First-principles data

According to DFT (PBEsol), tetragonal intermetallic Ta3Nb5 [P4/mmm] has a cell volume per atom of 17.6 Å³/atom.
At the DFT (PBEsol) level, monoclinic cesium potassium indium bromide (Cs2KInBr4) [P2/m] shows a cell volume per atom of 40.2 Å³/atom.
According to r2SCAN meta-GGA, trigonal barium zirconium lead oxide (Ba3Zr2PbO9) [P-3m1] (-0.75% biaxial strain in the (0001) plane) has a cell volume per atom of 15.0 Å³/atom.
At the PET-OMAD-S (machine-learned potential) level, AgCuAl2O4 [P-6m2] shows a cell volume per atom of 10.4 Å³/atom.